Computed values

Compound  Case  Method  Remark  Result
surface reaction CH3CH2CH2(a) → CH3CH2CH(a) + H(a) on the Si termination of HfSi(210) (unit cell axes b < c < a)  -  harmonic transition-state theory on RPBE//rev-vdW-DF2  -  log10 of the forward rate constant in s⁻¹ (200 °C) 4.3; log10 of the forward rate constant in s⁻¹ (300 °C) 5.8; log10 of the forward rate constant in s⁻¹ (400 °C) 6.8; log10 of the backward rate constant in s⁻¹ (300 °C, per site at unit coverages) 4.3
reaction NH* + O* → OH* + N* on Al-terminated θ-CuAl2(001)  -  harmonic transition-state theory on rev-vdW-DF2  this method missed its lab check on barriers  log10 of the forward rate constant in s⁻¹ (200 °C, per site at unit coverages) -6.4; log10 of the forward rate constant in s⁻¹ (300 °C, per site at unit coverages) -3.0; log10 of the forward rate constant in s⁻¹ (400 °C, per site at unit coverages) -0.7; log10 of the backward rate constant in s⁻¹ (300 °C, per site at unit coverages) 8.0
dissociation of adsorbed CH3CH(CH2)CH3 into CH3C(CH2)CH3* and H* on Al-terminated RuAl(100)  -  harmonic transition-state theory on r2SCAN+rVV10//rev-vdW-DF2  the same calculation in rev-vdW-DF2 missed its lab check on barriers  log10 of the forward rate constant in s⁻¹ (200 °C) 3.4; log10 of the forward rate constant in s⁻¹ (300 °C) 5.1; log10 of the forward rate constant in s⁻¹ (400 °C) 6.3; log10 of the backward rate constant in s⁻¹ (300 °C, per site at unit coverages) 10.8
the reaction CCHC* → CHC* + C* on Rh(111) precovered with 4.0 CO per nm²  1.01 nm² cell  harmonic transition-state theory on rev-vdW-DF2  this method missed its lab check on clean surfaces' barriers  log10 of the forward rate constant in s⁻¹ (200 °C) 1.2; log10 of the forward rate constant in s⁻¹ (300 °C) 3.4; log10 of the forward rate constant in s⁻¹ (400 °C) 5.0; log10 of the backward rate constant in s⁻¹ (300 °C, per site at unit coverages) 3.7
reaction Ta(NH)* → Ta* + NH* on N-terminated ε-TaN(10-11)  -  harmonic transition-state theory on optB88-vdW//rev-vdW-DF2  the same calculation in rev-vdW-DF2 missed its lab check on barriers; the saddle has no imaginary mode on a rigid slab; the barrier may be far too high, as the path may not begin at the reactant's lowest pose  log10 of the forward rate constant in s⁻¹ (200 °C) 1.2; log10 of the forward rate constant in s⁻¹ (300 °C) 3.2; log10 of the forward rate constant in s⁻¹ (400 °C) 4.7; log10 of the backward rate constant in s⁻¹ (300 °C, per site at unit coverages) 7.9
transfer of C2H4 from adsorbed Ir(C2H4) to the Ir(111) surface, leaving an Ir adatom  -  harmonic transition-state theory on optB88-vdW//rev-vdW-DF2  the same calculation in rev-vdW-DF2 missed its lab check on barriers  log10 of the forward rate constant in s⁻¹ (200 °C) 0.3; log10 of the forward rate constant in s⁻¹ (300 °C) 2.3; log10 of the forward rate constant in s⁻¹ (400 °C) 3.7; log10 of the backward rate constant in s⁻¹ (300 °C, per site at unit coverages) 8.9
the reaction Al(acac)(CH3)2* → Al(CH3)2* + acac* on Al/Ir-terminated IrAl(110)  acac: acetylacetonate  harmonic transition-state theory on RPBE//rev-vdW-DF2  a bond is so stretched that an adsorbate may be little more than its pieces; the saddle has no imaginary mode on a rigid slab; the barrier may be far too high, as the path may not begin at the reactant's lowest pose; DFT didn't follow the whole path; the reactant is unbound in this method, so this means little  log10 of the forward rate constant in s⁻¹ (200 °C) 2.0; log10 of the forward rate constant in s⁻¹ (300 °C) 4.2; log10 of the forward rate constant in s⁻¹ (400 °C) 5.7
SiBr3CH3(a) → SiBr2CH3(a) + Br(a) on the Si-terminated (112) face of the tetragonal polymorph of WSi2  -  harmonic transition-state theory on rev-vdW-DF2  this method missed its lab check on barriers  log10 of the forward rate constant in s⁻¹ (200 °C) 7.7; log10 of the forward rate constant in s⁻¹ (300 °C) 8.6; log10 of the forward rate constant in s⁻¹ (400 °C) 9.2; log10 of the backward rate constant in s⁻¹ (300 °C, per site at unit coverages) -4.9; log10 of the reaction probability per collision from the gas (300 °C) -4.2
H transfer from adsorbed CH3OH to adsorbed acac, giving Hacac* + CH3O*, on Ni(111)  Hacac: acetylacetone (enol), acac: acetylacetonate  harmonic transition-state theory on r2SCAN+rVV10//rev-vdW-DF2  the same calculation in rev-vdW-DF2 missed its lab check on barriers  log10 of the forward rate constant in s⁻¹ (200 °C, per site at unit coverages) 11.8; log10 of the forward rate constant in s⁻¹ (300 °C, per site at unit coverages) 11.8; log10 of the forward rate constant in s⁻¹ (400 °C, per site at unit coverages) 11.9; log10 of the backward rate constant in s⁻¹ (300 °C, per site at unit coverages) 11.5
conversion of adsorbed MoO2Cl2 and adsorbed SiCl3 into adsorbed MoO2Cl and adsorbed SiCl4 on Si-terminated Mo3Si(110)  -  harmonic transition-state theory on RPBE//rev-vdW-DF2  -  log10 of the forward rate constant in s⁻¹ (200 °C, per site at unit coverages) 0.7; log10 of the forward rate constant in s⁻¹ (300 °C, per site at unit coverages) 2.8; log10 of the forward rate constant in s⁻¹ (400 °C, per site at unit coverages) 4.3; log10 of the backward rate constant in s⁻¹ (300 °C, per site at unit coverages) 3.6
Zn(C2H5)2F* + MoOF3* → MoO(C2H5)F3* + Zn(C2H5)F* on Mo(110)  -  harmonic transition-state theory on optB88-vdW//rev-vdW-DF2  the same calculation in rev-vdW-DF2 missed its lab check on barriers; a bond is so stretched that an adsorbate may be little more than its pieces; the barrier may be far too high, as the path may not begin at the reactant's lowest pose; only an estimate, as no saddle converged  log10 of the forward rate constant in s⁻¹ (200 °C, per site at unit coverages) -1.2; log10 of the forward rate constant in s⁻¹ (300 °C, per site at unit coverages) 1.2; log10 of the forward rate constant in s⁻¹ (400 °C, per site at unit coverages) 2.9
cyclo[CH(SiCl2)CHCHCHCH]* -> (Cp)* + SiCl2* on Ni/Si-terminated NiSi(111)  -  harmonic transition-state theory on r2SCAN+rVV10//rev-vdW-DF2  the same calculation in rev-vdW-DF2 missed its lab check on barriers; the barrier may be too low, as DFT didn't follow the whole path  log10 of the forward rate constant in s⁻¹ (200 °C) 6.1; log10 of the forward rate constant in s⁻¹ (300 °C) 7.4; log10 of the forward rate constant in s⁻¹ (400 °C) 8.3; log10 of the backward rate constant in s⁻¹ (300 °C, per site at unit coverages) 4.7
reaction Ru(EtCp)2* → Ru(EtCp)* + (EtCp)* on Ru(0001) precovered with 5.0 O per nm²  1.59 nm² cell  harmonic transition-state theory on RPBE//rev-vdW-DF2  a lower path, on which other bonds change too, may exist; the path may rise further; only an estimate, as no saddle converged; may be too fast, as any rise to the separated fragments isn't counted; the reactant is unbound in this method, so this means little  log10 of the forward rate constant in s⁻¹ (200 °C) -8.1; log10 of the forward rate constant in s⁻¹ (300 °C) -4.4; log10 of the forward rate constant in s⁻¹ (400 °C) -1.8
the reaction Ti(NH)F4* → Ti(HF)NF3* on N/Ti-terminated TiN(100)  -  harmonic transition-state theory on r2SCAN+rVV10//rev-vdW-DF2  the same calculation in rev-vdW-DF2 missed its lab check on barriers  log10 of the forward rate constant in s⁻¹ (200 °C) -7.7; log10 of the forward rate constant in s⁻¹ (300 °C) -4.1; log10 of the forward rate constant in s⁻¹ (400 °C) -1.5; log10 of the backward rate constant in s⁻¹ (300 °C) 11.2
reaction Co(Me-amd)2* → Co(CH3NC(CH3)NCH2)(Me-amd)* + H* on Co/Si-terminated CoSi(100)  Me-amd: N,N'-dimethylacetamidinate  harmonic transition-state theory on RPBE//rev-vdW-DF2  the barrier may be too low, as DFT didn't follow the whole path  log10 of the forward rate constant in s⁻¹ (200 °C) 3.0; log10 of the forward rate constant in s⁻¹ (300 °C) 4.7; log10 of the forward rate constant in s⁻¹ (400 °C) 5.9; log10 of the backward rate constant in s⁻¹ (300 °C, per site at unit coverages) 8.8; log10 of the reaction probability per collision from the gas (300 °C) 0.0
reaction Ti(CH3CH(CH3)O)2* + H* → Ti(CH3CH(CH3)O)* + CH3CH(CH3)OH* on Al-terminated Al3Ti(110)  -  harmonic transition-state theory on optB88-vdW//rev-vdW-DF2  the same calculation in rev-vdW-DF2 missed its lab check on barriers; the saddle is only one stage's, and another may be higher; DFT didn't follow the whole path  log10 of the forward rate constant in s⁻¹ (200 °C, per site at unit coverages) -11.2; log10 of the forward rate constant in s⁻¹ (300 °C, per site at unit coverages) -6.9; log10 of the forward rate constant in s⁻¹ (400 °C, per site at unit coverages) -3.9; log10 of the backward rate constant in s⁻¹ (300 °C, per site at unit coverages) 8.4
CH2NC(CH3)NCH(ads) → CHNC(CH3)NCH(ads) + H(ads) on CoAl(110) with mixed Al/Co termination  -  harmonic transition-state theory on optB88-vdW//rev-vdW-DF2  the same calculation in rev-vdW-DF2 missed its lab check on barriers  log10 of the forward rate constant in s⁻¹ (200 °C) 10.1; log10 of the forward rate constant in s⁻¹ (300 °C) 10.6; log10 of the forward rate constant in s⁻¹ (400 °C) 11.0; log10 of the backward rate constant in s⁻¹ (300 °C, per site at unit coverages) 7.2
the reaction CH3CH2CHC* → CH3CHCHC* + H* on Si-terminated ZrSi2(021) (axes c < a < b)  -  harmonic transition-state theory on rev-vdW-DF2  this method missed its lab check on barriers  log10 of the forward rate constant in s⁻¹ (200 °C) 4.6; log10 of the forward rate constant in s⁻¹ (300 °C) 6.0; log10 of the forward rate constant in s⁻¹ (400 °C) 7.0; log10 of the backward rate constant in s⁻¹ (300 °C, per site at unit coverages) 2.3
decomposition of surface-bound HBr to Br* and H* on Si-terminated C54 TiSi2 (111)  -  harmonic transition-state theory on RPBE//rev-vdW-DF2  the saddle is mainly another motion than the bond's breaking  log10 of the forward rate constant in s⁻¹ (200 °C) 11.6; log10 of the forward rate constant in s⁻¹ (300 °C) 11.6; log10 of the forward rate constant in s⁻¹ (400 °C) 11.6; log10 of the backward rate constant in s⁻¹ (300 °C, per site at unit coverages) 4.0; log10 of the reaction probability per collision from the gas (300 °C) -3.3
reaction Mo((CH3)3CNH)((CH3)3CN)(NH3)* → Mo((CH3)3CN)2(NH3)* + H* on Mo/N-terminated β-Mo2N(001)  -  harmonic transition-state theory on optB88-vdW//rev-vdW-DF2  the same calculation in rev-vdW-DF2 missed its lab check on barriers; the program warned about an electronic state; the barrier may be too low, as DFT didn't follow the whole path  log10 of the forward rate constant in s⁻¹ (200 °C) 3.2; log10 of the forward rate constant in s⁻¹ (300 °C) 4.9; log10 of the forward rate constant in s⁻¹ (400 °C) 6.2; log10 of the backward rate constant in s⁻¹ (300 °C, per site at unit coverages) 1.8
surface reaction MoOCl3_ads → MoOCl2_ads + Cl_ads on tetragonal MoSi2(110) terminated by both Mo and Si atoms  -  harmonic transition-state theory on RPBE//rev-vdW-DF2  -  log10 of the forward rate constant in s⁻¹ (200 °C) 10.0; log10 of the forward rate constant in s⁻¹ (300 °C) 10.5; log10 of the forward rate constant in s⁻¹ (400 °C) 10.9; log10 of the backward rate constant in s⁻¹ (300 °C, per site at unit coverages) 11.9; log10 of the reaction probability per collision from the gas (300 °C) 0.0
dissociation of cyclo[C(CH3)(SiH3)CHCHCHCH]* into cyclo[C(CH3)(SiH2)CHCHCHCH]* and H* on Sc/Si-terminated ScSi(010) (c < a < b setting)  -  harmonic transition-state theory on r2SCAN+rVV10//rev-vdW-DF2  the same calculation in rev-vdW-DF2 missed its lab check on barriers; the program warned about an electronic state; it probably has a faster way to split  log10 of the forward rate constant in s⁻¹ (200 °C) 10.0; log10 of the forward rate constant in s⁻¹ (300 °C) 10.6; log10 of the forward rate constant in s⁻¹ (400 °C) 11.1; log10 of the backward rate constant in s⁻¹ (300 °C, per site at unit coverages) 9.0; log10 of the reaction probability per collision from the gas (300 °C) 0.0
the reaction AlI* → Al* + I* on Al/Ni-terminated NiAl(110)  -  harmonic transition-state theory on optB88-vdW//rev-vdW-DF2  the same calculation in rev-vdW-DF2 missed its lab check on barriers  log10 of the forward rate constant in s⁻¹ (200 °C) 5.4; log10 of the forward rate constant in s⁻¹ (300 °C) 6.6; log10 of the forward rate constant in s⁻¹ (400 °C) 7.5; log10 of the backward rate constant in s⁻¹ (300 °C, per site at unit coverages) 11.2; log10 of the reaction probability per collision from the gas (300 °C) 0.0
the reaction WH2* → WH* + H* on W(110)  -  harmonic transition-state theory on RPBE//rev-vdW-DF2  -  log10 of the forward rate constant in s⁻¹ (200 °C) 7.4; log10 of the forward rate constant in s⁻¹ (300 °C) 8.4; log10 of the forward rate constant in s⁻¹ (400 °C) 9.1; log10 of the backward rate constant in s⁻¹ (300 °C, per site at unit coverages) 10.1
dissociation of adsorbed SiBr2Cl2 into SiBr2Cl* and Cl* on Si-terminated TaSi2(10-12)  -  harmonic transition-state theory on optB88-vdW//rev-vdW-DF2  the same calculation in rev-vdW-DF2 missed its lab check on barriers  log10 of the forward rate constant in s⁻¹ (200 °C) 5.8; log10 of the forward rate constant in s⁻¹ (300 °C) 6.9; log10 of the forward rate constant in s⁻¹ (400 °C) 7.8; log10 of the backward rate constant in s⁻¹ (300 °C, per site at unit coverages) -2.6; log10 of the reaction probability per collision from the gas (300 °C) -5.2
surface reaction C2H2(a) → CHC(a) + H(a) on the Si termination of TiSi(210) (unit cell axes b < c < a)  -  harmonic transition-state theory on r2SCAN+rVV10//rev-vdW-DF2  the same calculation in rev-vdW-DF2 missed its lab check on barriers  log10 of the forward rate constant in s⁻¹ (200 °C) -0.7; log10 of the forward rate constant in s⁻¹ (300 °C) 1.8; log10 of the forward rate constant in s⁻¹ (400 °C) 3.6; log10 of the backward rate constant in s⁻¹ (300 °C, per site at unit coverages) 6.4; log10 of the reaction probability per collision from the gas (300 °C) 0.0
the reaction Al(N(CH3)2)2(acac)* → Al(N(CH3)2)2* + acac* on Al/Sc-terminated Al3Sc(111)  acac: acetylacetonate  harmonic transition-state theory on rev-vdW-DF2  this method missed its lab check on barriers; DFT didn't follow the whole path  log10 of the forward rate constant in s⁻¹ (200 °C) 4.5; log10 of the forward rate constant in s⁻¹ (300 °C) 6.0; log10 of the forward rate constant in s⁻¹ (400 °C) 7.1; log10 of the backward rate constant in s⁻¹ (300 °C, per site at unit coverages) 4.4; log10 of the reaction probability per collision from the gas (300 °C) 0.0
the reaction Al(CH3)2Cl* → Al(CH3)2* + Cl* on Al-terminated γ-TiAl(110) precovered with 8.8 Cl per nm²  1.37 nm² cell  harmonic transition-state theory on RPBE//rev-vdW-DF2  the surface itself rearranges; the layer rearranges into a lower form than its reference; an adsorbed state may be short-lived; the barrier may be far too high, as the path may not begin at the reactant's lowest pose; counts from the reactant's rearranged layer; the search may have missed a lower arrangement of the layer; may include a further rebuilding of the surface; the layer is metastable; getting through the layer probably has a higher barrier; may be too fast, as any rise to the separated fragments isn't counted; the reactant is unbound in this method, so this means little  log10 of the forward rate constant in s⁻¹ (200 °C) -17.8; log10 of the forward rate constant in s⁻¹ (300 °C) -13.0; log10 of the forward rate constant in s⁻¹ (400 °C) -9.6
elementary step SiFI2* → SiI2* + F* on the Ru/Si-terminated (110) surface of RuSi in the CsCl structure type  -  harmonic transition-state theory on RPBE//rev-vdW-DF2  -  log10 of the forward rate constant in s⁻¹ (200 °C) 0.1; log10 of the forward rate constant in s⁻¹ (300 °C) 2.3; log10 of the forward rate constant in s⁻¹ (400 °C) 3.8; log10 of the backward rate constant in s⁻¹ (300 °C, per site at unit coverages) 11.8
CCCHO(ads) → CHCC(ads) + O(ads) on the Cu(111) surface  -  harmonic transition-state theory on RPBE//rev-vdW-DF2  -  log10 of the forward rate constant in s⁻¹ (200 °C) -7.5; log10 of the forward rate constant in s⁻¹ (300 °C) -4.1; log10 of the forward rate constant in s⁻¹ (400 °C) -1.8; log10 of the backward rate constant in s⁻¹ (300 °C, per site at unit coverages) 5.8